First-principles data

RPBE predicts that Cl substituting for Si at the coincidence interface of Si-terminated NiSi2(111) with Ti-terminated TiN(111) (1 solute per 0.88 nm², 7:12 surface unit cell match, twist angle 10.9°, TiN strain -2.8% and -2.8%) (remark: the same calculation in r2SCAN missed its lab check; an idealized interface, with no sites tried inside the TiN; the conductor would break within itself first) has a free-surface minus interface segregation energy per solute atom (Rice-Wang, negative = embrittling), with the solute on the TiN fracture surface of -3.93 eV.
ωB97X-D3(BJ) gives the gas-phase ligand-exchange TS for MoCl$_{5}$ + Zn(C$_{2}$H$_{5}$)$_{2}$ → Mo(C$_{2}$H$_{5}$)Cl$_{4}$ + Zn(C$_{2}$H$_{5}$)Cl (doublet reaction channel) a length of the Mo-Cl bond being cleaved of 2.29 Å, a Mayer bond order of the scissile molybdenum–chlorine bond of 1.04, a length of the Zn-C bond being cleaved of 1.98 Å, a Mayer bond order of the scissile zinc–carbon bond of 0.89, a r_Mo–C (forming bond) of 3.12 Å and a Mayer's bond order for the nascent molybdenum-carbon bond of 0.13.
rev-vdW-DF2//r2SCAN+rVV10 gives the reaction CF3C2H4SH → C3H4F3S* + H* (by S-H scission) on clean copper (111) surface (in-plane cell area 0.88 nm²) (remark: r2SCAN+rVV10 missed its lab check on barriers) an activation barrier from the adsorbed state of 0.44 eV and a saddle-point energy relative to the isolated reactants of -0.30 eV.
transition-state theory on r2SCAN+rVV10 gives RuO4 adsorbed on a full inhibitor layer of octylphosphonic acid (bound by OctPO3H2 + OH* → PC8H18O3* + H2O; 4.1 per nm²) on amorphous SiO$_{2}$ surface with an OH density of 4.1 nm⁻² (surface cell area 1.45 nm², p = 10 Pa) (remark: not checked against measurements; one patch of a glass that a learned potential made; the slab has a lower form; with estimated vibrations) a log10 of the equilibrium fractional coverage by the intact molecule at 250 °C, ignoring reactions of -6.5.
LAK predicts that cubic Laves phase YIr$_{2}$ (cell and coordinates from the r²SCAN meta-GGA) has a Fermi velocity averaged over the Fermi surface of 3.12 ×10⁵ m/s.
RPBE//r2SCAN+rVV10 predicts that the reaction CH3* + H* → CH4(g) (recombinative desorption) at two neighbouring rebonded atoms at a step's foot (Si-CH3 and Ge-H) on rebonded SB step model of otherwise clean Si(001)-(2 × 1) (in-plane supercell area 4.73 nm²) (remark: not checked against measurements; other bonds change too; the steps were kept buckled, though a level form with spins is lower in some methods) has a ΔE to the non-interacting products (reaction energy) of 0.89 eV, an energy change of reaction up to the adsorbed products of 0.94 eV and an E$_{des}$ of the gaseous product of -0.05 eV.
transition-state theory with Eckart tunneling on ωB97M-V//ωB97X-D3(BJ) predicts that the gas-phase oxidative addition of HCl to Pt(CH$_{3}$)$_{2}$(CO) to form PtH(CH$_{3}$)$_{2}$Cl(CO) (remark: this method missed its lab check on rates; overstated, as the saddle lies below the reactants; may be far slower at low pressure) has a log₁₀ reaction probability per collision (100 °C, high-pressure limit) of -4.2, a log₁₀ reaction probability per collision (200 °C, high-pressure limit) of -4.2, a log₁₀ reaction probability per collision (300 °C, high-pressure limit) of -4.1 and a log₁₀ reaction probability per collision (400 °C, high-pressure limit) of -4.0.
ωB97M-V//ωB97X-D3(BJ) predicts that the gas-phase DEA pathway of Si(NCO)$_{2}$ with Si(NCO)⁻ as the ionic fragment and NCO as the neutral fragment (remark: not checked against measurements) has a 0 K thermochemical threshold energy of 3.63 eV.